α-quartz germanium dioxide, F replacing O, net spin 1 μB at charge 0 and 0 μB at charge -1, in a metastable form at charge 0; r2SCAN (remark: one charge is never the lowest (negative U); it has rearranged away from the named sites; one vibration describes it poorly; such barriers missed their lab check, and real ones can be far lower); classical e⁻ capture barrier (CCD curve crossing, q_initial = 0) 0.23 eV
Si(100)-(2×1), with one H on each dimer atom, after adding 5.1 HCl per nm², one impact of a neutral 25 eV Ar atom, incident along the normal, aimed at a point 0.1 Å from the highest Si atom, on a line that passes 1.65 Å from Cl 1.1 Å above the top and 0.10 Å from Si at the top, slab at 0 K; r2SCAN molecular dynamics (remark: not checked against measurements; one trajectory, not a mean); rotational and vibrational kinetic energy of the SiCl2 ejected from the front (as it comes clear) 0.72 eV